Computed values

formula; space group; system; expt.; theory; remark; theoretical band gap [eV]
Zr2Ni2Sn; No. 136; -; -; DFT-HSE06; -; 0.00
CrPd4; -; thin (001)-oriented layer, thickness ≈ 8 Å; -; DFT-HSE06; not the ground state; 0.00
Co2NiGa3; No. 164; -; -; DFT-PBEsol; -; 0.00
LaRu2AlO6; No. 31; -; -; SG4; -; 0.00
beta-TeI; -; -; band gap = 0.78 eV (β, single crystal, thermal gap from conductivity, electrical conductivity vs temperature); HISS; -; 1.61
HfPt4S2Se8; No. 8; ultrathin sheet, 1-layer slab; -; r2SCAN+D3(BJ); -; 0.89
(001)-oriented α-CsReO4 surface; No. 141; slab thickness = 7.3 Å; -; HSE06@PBE; -; 6.00
(11-20)-oriented Hf2ZnC surface; No. 166; slab thickness = 4.9 Å; -; SG4; -; 0.00